First-principles data

BiIn3Te4 (I4/mmm), interstitial O by r2SCAN+rVV10 => binding energy of one added O atom 1.04 eV, volume that one added O atom takes up 6.7 Å³, change of the cell's net moment with one O atom added 0.00 μB
Sc$_{6}$N$_{5}$ (C2/m), O$_{\mathrm{i}}$ center by r²SCAN => binding energy of one added O atom 7.01 eV, volume that one added O atom takes up -3.1 Å³, change of the cell's net moment with one O atom added 0.00 μB
Ba$_{6}$MgHf(BO$_{3}$)$_{6}$ (R-3), O$_{\mathrm{i}}$ center by r²SCAN => binding energy of one added O atom -1.00 eV, volume that one added O atom takes up 13.5 Å³, change of the cell's net moment with one O atom added 0.00 μB
Hf$_{3}$Sn (I4/mmm), O$_{\mathrm{i}}$ center by r²SCAN => binding energy of one added O atom 5.00 eV, volume that one added O atom takes up 4.5 Å³, change of the cell's net moment with one O atom added 0.00 μB
TaMoC (C2/m), O$_{\mathrm{i}}$ center by DFT-LDA => binding energy of one added O atom 2.39 eV, volume that one added O atom takes up 8.4 Å³, change of the cell's net moment with one O atom added 0.00 μB
tephroite (Mn$_{2}$SiO$_{4}$), O$_{\mathrm{i}}$ center by r2SCAN+U => binding energy of one added O atom 0.07 eV, volume that one added O atom takes up 2.1 Å³, change of the cell's net moment with one O atom added 2 μB
MgCu5 (R32), interstitial O by MS2 => binding energy of one added O atom 0.83 eV, volume that one added O atom takes up 10.6 Å³, change of the cell's net moment with one O atom added 0.00 μB
HfZr$_{2}$N$_{4}$ (Cmcm), O$_{\mathrm{i}}$ center by r²SCAN (remark: with the framework broken) => binding energy of one added O atom 0.36 eV
Hg2CdTe2S (Cmc21), interstitial O by r2SCAN+rVV10 => binding energy of one added O atom 0.52 eV, volume that one added O atom takes up 5.5 Å³, change of the cell's net moment with one O atom added 0.00 μB
B31 NiSi, O$_{\mathrm{i}}$ center by r²SCAN (remark: with the framework broken) => binding energy of one added O atom 0.12 eV
gamma-TiAl (P4/mmm), interstitial O by r²SCAN => binding energy of one added O atom 3.69 eV, volume that one added O atom takes up 5.5 Å³, change of the cell's net moment with one O atom added 0.00 μB
Pd7In (I4/mmm), interstitial O by r²SCAN => binding energy of one added O atom -0.50 eV, volume that one added O atom takes up 13.4 Å³, change of the cell's net moment with one O atom added 0.00 μB